Calculated properties

[DFT (LDA)] CsRb [P4/mmm]: average DOS within approximately ±0.4 eV of the Fermi level = 0.953 states/eV per atom
[DFT (LDA)] Janus SnSSe [P3m1], sheet, 2 layers (remark: doubtful): electron affinity χ = 5.84 eV
[optB88-vdW] cubic CrReO4 [P-43m] (remark: doubtful: it includes the strain energy of another functional's geometry): E_f = -1.68 eV per atom
[PET-OMat-S+D3(BJ) (machine-learned potential)] MgAgAs-type TiPtGe, neutral Pt vacancy, pure-element reservoirs, 24-atom supercell: E_f = 3.22 eV
[DFT-PBE] germanium telluride, ultrathin sheet (remark: doubtful): conduction-band effective mass = 0.13 m₀
[SevenNet-0 (machine-learned potential)] orthorhombic YScInN3 [Imm2]: atomic volume = 13.2 Å3/atom
[r²SCAN+rVV10] Pd4S [P-421c]: average DOS within approximately ±0.4 eV of the Fermi level = 0.526 states/eV per atom
[DFT (LDA)] hexagonal HfCoGa [P-62m], (10-10) surface plane, 11.9 Å thick (remark: doubtful: it includes the strain energy of another functional's geometry): surface energy γ = 2.70 J/m2
[DFT-PBEsol] FeB [Cmcm], Cr substituting for Fe, 25% Cr: lattice parameter a = 2.851 angstrom, lattice constant b = 7.540 angstrom, cell length c = 2.941 angstrom, ⟨d⟩ from the doped site to its 7 NNs = 2.141 angstrom, change in average atomic volume = 1.973 %
[DFT-PBEsol] monoclinic Cu3In2AlO6 [C2/m], (100) surface plane, 7.0 Å thick: calculated minimum direct band gap = 0.162 eV
[PBE+D3(BJ)] carobbiite (potassium fluoride), (110) surface plane, 5.6 Å thick: electron affinity χ = 1.07 eV
[DFT-r2SCAN] InBP2 [R3m], (11-20) surface, 5.4 Å film: electron affinity χ = 4.06 eV
[DFT (LDA)] Zn6Te3S2Se [P-4m2]: conduction-band effective mass = 0.11 m₀
[RPBE] h-BN-type magnesium oxide, (10-10) surface plane, 18.1 Å thick: ionization potential (IP) = 5.04 eV [expt.: MgO (Fm-3m): ionisation energy = 9.1 eV (UPS)]
[MACE-MPA-0 (machine-learned potential)] cubic ScHfFe4 [F-43m], neutral Fe vacancy, pure-element reservoirs, 24-atom supercell: E_f = 2.47 eV
[DFT-HSE06] gallium(II) sulfide, ultrathin sheet: calculated largest eigenvalue gap in the neighborhood of the Fermi level = 3.329 eV, calculated energy separation between the highest filled and lowest empty states = 3.329 eV
[revPBE] hexagonal Re2N [P6_3/mmc], (10-10) surface plane, 9.9 Å thick (remark: doubtful: it includes the strain energy of another functional's geometry): surface energy γ = 2.80 J/m2
[DFT-PBE] tetragonal Ba2CuO2Te [P4/mmm]: average DOS within approximately ±0.4 eV of the Fermi level = 0.299 states/eV per atom
[DFT-PBE] Heusler LiAg2Sn, Rh-on-Ag substitution, 1 out of 16: lattice parameter a = 6.650 angstrom, ⟨d⟩ from the doped site to its 8 NNs = 2.793 angstrom, change in average atomic volume = -1.532 %
[DFT-PBE] rhombohedral zirconium carbide [R3m], (11-20) surface plane, 6.6 Å thick: work function φ = 3.02 eV [expt.: ZrC (phase not stated): work function = 3.8 eV (apparent (Richardson) work function, fused sample, thermionic emission)]
[DFT-PBEsol] rhombohedral Cd5S4Se [R3m], neutral S interstitial, 30-atom host supercell (remark: doubtful: it relaxed to a cell whose proportions differ from the given one's by over 8%): calculated largest eigenvalue gap in the neighborhood of the Fermi level = 0.415 eV, calculated energy separation between the highest filled and lowest empty states = 0.415 eV
[DFT (LDA)] Si5GeN8 [R-3m] (remark: doubtful: it includes the strain energy of another functional's geometry): E_f = -1.36 eV per atom
[LAK] orthorhombic GeSiO4 [Cmmm], (010) surface plane, 12.4 Å thick: electron affinity χ = 5.24 eV
[SevenNet-l3i5 (machine-learned potential)] calcite LuBO3 [R-3c]: E_f = -3.15 eV per atom